Computed values

According to evGW0@r²SCAN, Zr<sub>4</sub>SeS<sub>7</sub> (R3m, No. 160) has a computed E<sub>gap</sub> of 1.3 eV.

According to WC, the (010) surface plane of Ga<sub>4</sub>BNP<sub>4</sub> (Cm, No. 8) (3.6 Å slab) has an electron affinity of 3.6 eV.